DFT results

Within transition-state theory on ωB97M-V//r2SCAN+rVV10, the reaction CHO2* + H2 → HCOOH + H* at a full inhibitor layer of HCOOH (bound by HCOOH + OH* → CHO2* + H2O; 1.4 per nm²) on methylated amorphous SiO2 with 2.8 × 10¹⁴ Si-CH3/cm² and 1.4 × 10¹⁴ OH/cm² (SiOCH model) (surface cell area 1.45 nm², p = 10 Pa) (remark: r2SCAN+rVV10 missed its lab check on layers' densities and losses; one patch of a glass that a learned potential made; the slab may have a lower form) is found to have a Arrhenius activation energy of the reaction from the adsorbed state (250 °C) of 2.03 eV, a log10 of the rate constant of the reaction from the adsorbed state in s⁻¹ (250 °C) of -10.5, a log10 of the reverse rate constant in s⁻¹ (250 °C) of 0.1 and a log10 of the reaction probability per collision (250 °C) of -22.5.

Within transition-state theory on optB88-vdW//r2SCAN+rVV10, the reaction MoCl5 → MoCl4* + Cl* at a full inhibitor layer of methanesulfonic acid (bound by MeSO3H + OH* → CH3SO3* + H2O; 3.6 per nm²) on amorphous Al2O3 with 7.2 OH/nm² (surface cell area 1.11 nm², p = 10 Pa) (remark: not checked against measurements; a surface atom is drawn up, over an unknown barrier; one patch of a glass that a learned potential made; the product can fall back, so it assumes a further step that takes 1 s; the slab has a lower form; with estimated vibrations) is found to have a log10 of the net rate per site in s⁻¹, ignoring competing reactions (250 °C) of -17.7, a log10 of the net rate per site in s⁻¹, ignoring competing reactions (400 °C) of -14.4 and a log10 of the net rate per site in s⁻¹, ignoring competing reactions (550 °C) of -13.8.

Within r²SCAN, an O atom (neighbours Ga at 1.83 Å (which has 5 O), Zn at 1.88 Å (4 O), In at 2.12 Å (6 O); 2.44 Å from the defect) at interstitial H (charge 0; as H on metal; nearest metals Zn at 1.7 Å, Zn at 2.0 Å, In at 3.1 Å, Ga at 3.1 Å and Zn at 3.3 Å) in non-crystalline In–Ga–Zn oxide with [In]:[Ga]:[Zn] = 2:1:2 (remark: a learned potential made the glass; the structure isn't a minimum in HSE06; this form is never the stable one in HSE06) is found to have a net s spin on the atom (in its PAW sphere) of 0.005 electrons and a net p spin on the atom (in its PAW sphere) of 0.147 electrons.

the decomposition of an adsorbed C6 chain to adsorbed CCCC and adsorbed C2 on NiAl(110) with mixed Al/Ni termination (chain-C6: a chain of bare carbon atoms) was studied in harmonic transition-state theory on RPBE//rev-vdW-DF2, where its log10 of the forward rate constant in s⁻¹ (200 °C) equals -4.4, its log10 of the forward rate constant in s⁻¹ (300 °C) equals -1.6, its log10 of the forward rate constant in s⁻¹ (400 °C) equals 0.3 and its log10 of the backward rate constant in s⁻¹ (300 °C, per site at unit coverages) equals 3.6.

(benzene)(1,3-cyclohexadiene)ruthenium adsorbed on a full inhibitor layer of butanethiol (bound by BuSH → C4H9S* + ½ H2; 5.6 per nm²), less one molecule per cell, on bare TiN(100) surface (surface cell area 1.78 nm², p = 10 Pa) was studied in transition-state theory on optB88-vdW//r2SCAN+rVV10 (remark: not checked against measurements; the reference layer relaxed to a lower form; with estimated vibrations), where its log10 of the equilibrium fractional coverage by the intact molecule, ignoring reactions (250 °C) equals -7.1.

Within r2SCAN+rVV10//rev-vdW-DF2, solid Pd(C9H5F5NO)2 (C9H5F5NO has SMILES [O-]C(=Cc1ccccn1)C(F)(F)C(F)(F)F) (crystal of discrete molecules packed in P21/c, 2 f.u. in the primitive cell) (remark: the same calculation in rev-vdW-DF2 missed its lab check on differences between like compounds) is found to have a static sublimation energy (no vibrations) of 178.2 kJ/mol and a sublimation enthalpy at 298 K (estimated as the static energy minus 2RT) of 173.3 kJ/mol.

Within ωB97M-V//ωB97X-D3(BJ) (ωB97X-V for some structures), the gas-phase oxidative addition W(CO)5 + Si2H6 → W(SiH3)2(CO)5 (remark: this method missed its lab check on activation energies) is found to have an activation enthalpy at 298 K (from separated reactants, singlet path) of -22.9 kJ/mol.

P substituting for Si at the (131) twin boundary in C54 TiSi2 (1.37 solute atoms per nm², with a the shortest axis and c the longest) was studied in r2SCAN + Landauer transport (remark: this method missed its lab check on pure metals' clean boundaries; may not be converged), where its specific resistance added to the clean boundary's equals -0.020 fΩ m², its specific resistance equals 1.92 fΩ m², its mean electron reflection probability equals 54.5 % and its Landauer conductance per area equals 0.2834 ×10¹⁵ S/m².